clean TiN(100), surface Ti atom (bonded to 5 N, and to Cl of the adsorbate; level with the adsorbate-free surface's top heavy atom; one of 5 alike) beside the adsorbed product of the step MoCl5 → MoCl4* + Cl*, surface coverage 0.86 nm⁻²; r2SCAN on r2SCAN+rVV10 geometries (remark: the product may have lower forms); atoms-in-molecules (AIM) charge on Ti in the ground state 1.86 e; Bader charge of Ti with the core hole (hole charge included) 1.44 e; ground-state local spin moment of Ti -0.04 μB; local spin moment ms(Ti) with the core hole present 1.94 μB; spread of the Ti 2p3/2 initial-state shifts across like atoms (highest minus lowest) 0.34 eV